DFT results

formula & case & theory & remark & result \\
\hline
gas-phase ligand exchange ScCp2Cl + SiH3N(CH3)2 → Sc(N(CH3)2)Cp2 + SiH3Cl & - & PBE0-D3(BJ)//ωB97X-D3(BJ) & not checked against measurements & molar reaction enthalpy Δ$_r$H at T = 298 K 90.6 kJ/mol \\
a free-standing (011) film of 8 cation layers cut from polar orthorhombic (Pca21) Hf0.5Zr0.5O2 & polar axis c, Hf and Zr in alternate planes, with 3 H2O taken up on each face and 1 × (H⁺ taken off on the positive face and H⁺ added on the negative face) per 37 Å² cell & LDA on r2SCAN+rVV10 geometries & not checked against measurements; the bare film is only metastable & H$_2$O adsorption energy per cell relative to the bare film (negative = favorable) -11.182 eV \\